crystal, space group, theory, result
KMo2SbO8, "P-1, No. 2", DFT-r2SCAN, energy separation to the next band at the valence band maximum 0.72 eV; smallest splitting between the lowest and next conduction bands near the conduction band minimum 0.11 eV; smallest separation ΔE_min to the next band for near-edge hole states 0.57 eV; splitting between the spin-up and spin-down conduction band minima 0.00 eV; splitting between the spin-up and spin-down valence band maxima 0.00 eV
RbHg2AsBr2, P-4m2, r²SCAN+rVV10, energy separation to the next band at the valence band maximum 0.93 eV; smallest splitting between the lowest and next conduction bands near the conduction band minimum 2.17 eV; smallest separation ΔE_min to the next band for near-edge hole states 0.56 eV; splitting between the spin-up and spin-down conduction band minima 0.00 eV; splitting between the spin-up and spin-down valence band maxima 0.00 eV
GeH, P63/mmc, DFT-r2SCAN, energy separation to the next band at the valence band maximum 0.00 eV; smallest splitting between the lowest and next conduction bands near the conduction band minimum 0.04 eV; smallest separation ΔE_min to the next band for near-edge hole states 0.00 eV; average in-plane electron effective mass (r2SCAN) 0.06 mₑ
mixed-valence perovskite CsAuI3, -, r²SCAN+rVV10, "energy separation to the next band at the valence band maximum 0.57 eV; smallest splitting between the lowest and next conduction bands near the conduction band minimum 1.86 eV; smallest separation ΔE_min to the next band for near-edge hole states 0.39 eV; max(m*_DOS,e, m*_DOS,h) 1.30 mₑ"
Sr3PbS4, I4/mmm, DFT-r2SCAN, energy separation to the next band at the valence band maximum 0.16 eV; smallest splitting between the lowest and next conduction bands near the conduction band minimum 0.00 eV; smallest separation ΔE_min to the next band for near-edge hole states 0.15 eV; splitting between the spin-up and spin-down conduction band minima 0.00 eV; splitting between the spin-up and spin-down valence band maxima 0.00 eV; heavier-carrier mean m* 0.30 mₑ
Ba3In2WO9, "P-3m1, No. 164", "a calculation of effective masses (r²SCAN on HSE06's structure, without spin-orbit coupling)", energy separation to the next band at the valence band maximum 0.00 eV; smallest splitting between the lowest and next conduction bands near the conduction band minimum 0.09 eV; smallest separation ΔE_min to the next band for near-edge hole states 0.00 eV
AlCrO3, "R-3, No. 148", r²SCAN+rVV10, energy separation to the next band at the valence band maximum 0.09 eV; smallest splitting between the lowest and next conduction bands near the conduction band minimum 0.02 eV; smallest separation ΔE_min to the next band for near-edge hole states 0.00 eV
KSr2Ta3O10, Amm2, "a calculation of effective masses (r²SCAN on HSE06's structure, without spin-orbit coupling)", energy separation to the next band at the valence band maximum 0.01 eV; smallest splitting between the lowest and next conduction bands near the conduction band minimum 0.52 eV; smallest separation ΔE_min to the next band for near-edge hole states 0.00 eV
CaTiN2, "Pmmn, No. 59", DFT-r2SCAN, energy separation to the next band at the valence band maximum 0.10 eV; smallest splitting between the lowest and next conduction bands near the conduction band minimum 1.72 eV; smallest separation ΔE_min to the next band for near-edge hole states 0.03 eV; heavier-carrier mean m* 0.65 mₑ
CdNiBr4, R-3m, r²SCAN+rVV10, energy separation to the next band at the valence band maximum 0.00 eV; smallest splitting between the lowest and next conduction bands near the conduction band minimum 0.11 eV; smallest separation ΔE_min to the next band for near-edge hole states 0.00 eV
β-V2O5, P21/m, r²SCAN+rVV10, energy separation to the next band at the valence band maximum 0.02 eV; smallest splitting between the lowest and next conduction bands near the conduction band minimum 0.07 eV; smallest separation ΔE_min to the next band for near-edge hole states 0.00 eV; electron effective mass averaged in the layer plane 0.79 mₑ
Ba2Mn2OSe2F2, "I4/mmm, No. 139", DFT-r2SCAN, energy separation to the next band at the valence band maximum 0.00 eV; smallest splitting between the lowest and next conduction bands near the conduction band minimum 0.00 eV; smallest separation ΔE_min to the next band for near-edge hole states 0.00 eV
β-zirconium nitride iodide, -, r²SCAN+rVV10, energy separation to the next band at the valence band maximum 0.00 eV; smallest splitting between the lowest and next conduction bands near the conduction band minimum 1.21 eV; smallest separation ΔE_min to the next band for near-edge hole states 0.00 eV; splitting between the spin-up and spin-down conduction band minima 0.00 eV; splitting between the spin-up and spin-down valence band maxima 0.00 eV; electron effective mass averaged in the layer plane 0.57 mₑ
RbNbS2, R3m, r²SCAN+rVV10, energy separation to the next band at the valence band maximum 2.92 eV; smallest splitting between the lowest and next conduction bands near the conduction band minimum 1.16 eV; minimum same-k energy spacing between the topmost valence band and the next near the valence band maximum 2.81 eV
α-hafnium nitride iodide, -, r²SCAN+rVV10, energy separation to the next band at the valence band maximum 0.25 eV; smallest splitting between the lowest and next conduction bands near the conduction band minimum 1.53 eV; smallest separation ΔE_min to the next band for near-edge hole states 0.19 eV; electron effective mass averaged in the layer plane 0.30 mₑ
CsSn2I5, "I4/mcm, No. 140", r²SCAN+rVV10, energy separation to the next band at the valence band maximum 0.18 eV; smallest splitting between the lowest and next conduction bands near the conduction band minimum 0.74 eV; smallest separation ΔE_min to the next band for near-edge hole states 0.00 eV
PbBi2Ta2O9, "I4/mmm, No. 139", DFT-r2SCAN, energy separation to the next band at the valence band maximum 0.59 eV; smallest splitting between the lowest and next conduction bands near the conduction band minimum 0.08 eV; smallest separation ΔE_min to the next band for near-edge hole states 0.51 eV
Ca2Ga2O5, "Ima2, No. 46", DFT-r2SCAN, energy separation to the next band at the valence band maximum 0.45 eV; smallest splitting between the lowest and next conduction bands near the conduction band minimum 2.41 eV; smallest separation ΔE_min to the next band for near-edge hole states 0.38 eV; splitting between the spin-up and spin-down conduction band minima 0.00 eV; splitting between the spin-up and spin-down valence band maxima 0.00 eV
RbAuI3, "C2/m, No. 12", r²SCAN+rVV10, "energy separation to the next band at the valence band maximum 0.44 eV; smallest splitting between the lowest and next conduction bands near the conduction band minimum 2.41 eV; smallest separation ΔE_min to the next band for near-edge hole states 0.26 eV; max(m*_DOS,e, m*_DOS,h) 1.10 mₑ"
SnSiN2, Cmce, DFT-r2SCAN, energy separation to the next band at the valence band maximum 1.04 eV; smallest splitting between the lowest and next conduction bands near the conduction band minimum 0.95 eV; smallest separation ΔE_min to the next band for near-edge hole states 0.79 eV; splitting between the spin-up and spin-down conduction band minima 0.00 eV; splitting between the spin-up and spin-down valence band maxima 0.00 eV
silicon(IV) sulfide (SiS2), "P-4m2, No. 115", DFT-r2SCAN, energy separation to the next band at the valence band maximum 1.80 eV; minimum vertical separation between the two lowest conduction bands near the CBM 0.50 eV; smallest separation ΔE_min to the next band for near-edge hole states 1.67 eV
Li3CuCl4, "I4/mmm, No. 139", r²SCAN+rVV10, energy separation to the next band at the valence band maximum 0.54 eV; smallest splitting between the lowest and next conduction bands near the conduction band minimum 2.44 eV; smallest separation ΔE_min to the next band for near-edge hole states 0.46 eV; splitting between the spin-up and spin-down conduction band minima 0.00 eV; splitting between the spin-up and spin-down valence band maxima 0.00 eV
CaP2Br2, "P21, No. 4", r²SCAN+rVV10, energy separation to the next band at the valence band maximum 1.66 eV; smallest splitting between the lowest and next conduction bands near the conduction band minimum 0.13 eV; smallest separation ΔE_min to the next band for near-edge hole states 1.35 eV; splitting between the spin-up and spin-down conduction band minima 0.00 eV; splitting between the spin-up and spin-down valence band maxima 0.00 eV; mean valence-band hole mass parallel to the layers 0.33 mₑ
CsSn2IBr4, "I4/mcm, No. 140", r²SCAN+rVV10, energy separation to the next band at the valence band maximum 0.20 eV; smallest splitting between the lowest and next conduction bands near the conduction band minimum 0.96 eV; smallest separation ΔE_min to the next band for near-edge hole states 0.00 eV